Computed values

Mg3Cu2O4Cl2 (I4/mmm)
functional: revTPSS
density of states N(E) averaged over approximately EF ± 0.4 eV: 0.139 states/eV per atom

CaCdCo5Zn5 (P3m1, No. 156)
functional: WC
density of states N(E) averaged over approximately EF ± 0.4 eV: 0.911 states/eV per atom
spin polarization around the Fermi energy: -54.80 %
largest atomic spin magnetic moment: 1.426 Bohr magnetons

HfSi4Ti3 (P2_1/m, No. 11), -2.25% axial strain along [100] at fixed cross-section
functional: DFT (PBEsol)
density of states N(E) averaged over approximately EF ± 0.4 eV: 0.378 states/eV per atom

CHfN5Zr5 (P3m1, No. 156)
functional: DFT-LDA
density of states N(E) averaged over approximately EF ± 0.4 eV: 0.298 states/eV per atom